DFT results

GGA-PBEsol gives Ag2 Li1 Sb1 Se4 (I-42m) a density of 5.193 g/cm³, a mean distance to the nearest neighbour of 2.558 Å, a lattice constant a of 6.001 Å, a lattice constant c of 11.73 Å and a mean distance from the Se site to its 4 nearest neighbours of 2.579 Å.
r²SCAN gives SiSeS (P2/m) a density of 4.018 g/cm³, a mean distance to the nearest neighbour of 2.311 Å, a lattice constant a of 5.585 Å, a lattice constant b of 3.393 Å, a lattice constant c of 6.077 Å and a β of the conventional cell of 92.97 °. As measured, SiSeS (phase not stated) has a density of 2.63 g/cm³ (orthorhombic, shock-synthesised).
r²SCAN predicts that C2 N3 Si1 Ti4 (R3m) has a density of 5.004 g/cm³, a mean distance to the nearest neighbour of 2.049 Å, a lattice constant a of 2.955 Å, a lattice constant c of 37.61 Å and a mean distance from the Si site to its 6 nearest neighbours of 1.979 Å.
r²SCAN predicts that MgTa2Pt4Zn (R-3m) has a density of 15.99 g/cm³, a mean distance to the nearest neighbour of 2.683 Å, a lattice constant a of 4.502 Å, a lattice constant c of 21.86 Å and a mean distance from the Ta site to its 8 nearest neighbours of 2.751 Å.
r²SCAN gives Lu6TeO12 (R-3) a density of 9.267 g/cm³, a mean distance to the nearest neighbour of 2.072 Å, a lattice constant a of 9.640 Å, a lattice constant c of 9.147 Å and a mean distance from the Lu site to its 7 nearest neighbours of 2.308 Å.
GGA-PBEsol predicts that Fe1 Zn7 (Fm-3m) has a density of 8.036 g/cm³, a mean distance to the nearest neighbour of 2.657 Å, a lattice constant a of 7.515 Å and a mean distance from the Fe site to its 12 nearest neighbours of 2.657 Å. Experimentally, Fe1 Zn7 (δ1, P63/mmc) has a density of 7.25 g/cm³.
r²SCAN gives Hg1 In3 Ir4 (P4/mmm) a density of 16.12 g/cm³, a mean distance to the nearest neighbour of 2.791 Å, a lattice constant a of 4.565 Å, a lattice constant c of 6.493 Å and a mean distance from the In site to its first shell of neighbours of 2.882 Å.
r²SCAN predicts that Ba2NiO2F2 (I4/mmm) has a density of 5.780 g/cm³, a mean distance to the nearest neighbour of 2.356 Å, a lattice constant a of 4.024 Å, a lattice constant c of 14.31 Å and a mean distance from the Ni site to its 4 nearest neighbours of 2.012 Å.